{"compound": "ordered Sn0.5Si0.3Ge0.2", "space_group": "Cm, no. 8", "method": "SevenNet-0 (machine-learned potential)", "bulk modulus B [GPa]": 49}
{"compound": "PdIn2", "space_group": "Fm-3m, no. 225", "method": "DFT-PBEsol", "bulk modulus B [GPa]": 91}
{"compound": "Hf3NbAg4Ge8", "space_group": "I4mm", "method": "PET-OMat-S (machine-learned potential)", "bulk modulus B [GPa]": 103}
{"compound": "La6Ni4N6SbP3", "space_group": "Amm2", "method": "PET-OMat-S (machine-learned potential)", "bulk modulus B [GPa]": 130}
{"compound": "IrPTe", "space_group": "P21/c, no. 14", "method": "optPBE-vdW", "bulk modulus B [GPa]": 134}
{"compound": "Sc3Mn2IrSnGe2", "space_group": "Amm2, no. 38", "method": "PET-OMat-S (machine-learned potential)", "bulk modulus B [GPa]": 91}
{"compound": "Cd2Zn4S2Te3Se", "space_group": "C2, no. 5", "method": "PET-OMat-S (machine-learned potential)", "bulk modulus B [GPa]": 53}
{"compound": "Ba2Sr3Pd", "space_group": "Immm, no. 71", "method": "SevenNet-0 (machine-learned potential)", "bulk modulus B [GPa]": 11}
{"compound": "FePt2Ni2", "space_group": "R3m, no. 160", "method": "PET-OMat-S (machine-learned potential)", "bulk modulus B [GPa]": 203}
{"compound": "Mg4Pt4Zn3In", "space_group": "P-43m, no. 215", "method": "DFT-HSE06", "bulk modulus B [GPa]": 86}
{"compound": "CoCuSn4", "space_group": "R-3m", "method": "SevenNet-l3i5 (machine-learned potential)", "bulk modulus B [GPa]": 70}
{"compound": "Pd4Pt2Ge3", "space_group": "Amm2, no. 38", "method": "PET-OMat-S (machine-learned potential)", "bulk modulus B [GPa]": 160}
{"compound": "RuNiSi", "space_group": "Pnma, no. 62", "method": "DFT-PBEsol", "bulk modulus B [GPa]": 261}
{"compound": "PbHgSSe", "space_group": "P3m1, no. 156", "method": "PET-MAD-S 1.6 (machine-learned potential)", "bulk modulus B [GPa]": 43}
{"compound": "Sc6S2Se", "space_group": "C2/m", "method": "PET-MAD-S 1.6 (machine-learned potential)", "bulk modulus B [GPa]": 77}
{"compound": "BeAg2Cl4", "space_group": "I-42m, no. 121", "method": "PET-OMAD-S (machine-learned potential)", "bulk modulus B [GPa]": 20}